crystal & space group & theory & remark & heat of formation [eV/atom] \\
\hline
MgCo$_2$Sn & P4/mmm, tetragonal & HSE06 & - & 0.18 \\
IrCu$_5$ & P4/mmm, tetragonal & LDA & - & 0.09 \\
Mg$_2$Hg$_2$Se$_3$S & Pm, monoclinic & r2SCAN & - & -0.85 \\
NaLiRu2O6 & C2 & r2SCAN & - & -1.35 \\
LaYGeN$_2$O$_2$ & P3m1, trigonal & r2SCAN & - & -1.98 \\
Ir5CuAl4 & P4/mmm & PBEsol & - & -0.74 \\
WNbRe$_2$Te$_8$ & Imm2, orthorhombic & SG4 & doubtful: it includes the strain energy of another functional's geometry & -0.06 \\
MnCuSi$_2$ & P2$_1$, monoclinic & PET-OMat-S (machine-learned potential) & - & -0.21 \\
NaClF$_6$ & R$\bar{3}$, rhombohedral & PET-MAD-S 1.6+D3(BJ) (machine-learned potential) & - & -1.22 \\
ZrNi$_2$Cd$_3$ & P6/mmm, hexagonal & LDA & doubtful: it includes the strain energy of another functional's geometry & 0.08 \\
Sr$_2$VInAl$_2$S$_8$ & P$\bar{4}$2m, tetragonal & PBEsol & - & -1.27 \\
RuN$_4$ & P$\bar{1}$, triclinic & r²SCAN+D3(BJ) & - & 0.54 \\
Mg5SSeTe3 & R3m & r2SCAN & - & -1.21 \\
C$_4$F$_4$S$_3$ & P$\bar{1}$, triclinic & r²SCAN+D3(BJ) & - & -0.53 \\
La$_2$Au$_6$Al & P$\bar{3}$m1, trigonal & r2SCAN & - & -0.75 \\
Fe$_2$Ni$_3$Ge & P$\bar{3}$m1, trigonal & MS1 & doubtful: it includes the strain energy of another functional's geometry & -0.14 \\
Pb2CdBi2 & I4/mmm & PET-OMAD-S (machine-learned potential) & - & 0.20 \\
MgHgS2 & P3m1 & MACE-MPA-0+D3(BJ) (machine-learned potential) & - & -0.85 \\
Sc$_2$CrPd$_9$ & P4/mmm, tetragonal & WC & doubtful: it includes the strain energy of another functional's geometry & -0.60 \\
CaSbS$_2$F & P4/nmm, tetragonal & LDA & doubtful: it includes the strain energy of another functional's geometry & -1.90 \\
CaIn$_3$ & Pm$\bar{3}$m, cubic & PET-MAD-S 1.6 (machine-learned potential) & - & -0.41 \\
HfInSe$_2$ & R$\bar{3}$m, rhombohedral & PET-OMat-S (machine-learned potential) & - & -0.95 \\
RbSrSb & P63/mmc & PBEsol & - & -0.75 \\
Rb$_2$GeCl$_4$ & C2/m, monoclinic & WC & - & -1.63 \\